DFT results

At the HSE06-D3(BJ)//r²SCAN+rVV10 level, the reaction O-MoCl4* + MeOH → O-MoCl3(OMe)* + HCl (co-reactant's ligand exchange; following O-H* + MoCl5 → O-MoCl4* + HCl; the grafted Mo is bonded to one O of the surface) on hydroxylated α-cristobalite SiO2(101) with 4.9 single silanols per nm² (1.63 nm² cell) (remark: r2SCAN+rVV10 missed its lab check on barriers; the saddle may be that of another motion) shows an activation energy with respect to the adsorbed reactant of 0.77 eV, an ETS relative to separated reactants of -0.25 eV, a reverse activation energy from the adsorbed products of 0.06 eV and an effective energy barrier including the desorption step (largest climb from any state to any later state) of 1.25 eV.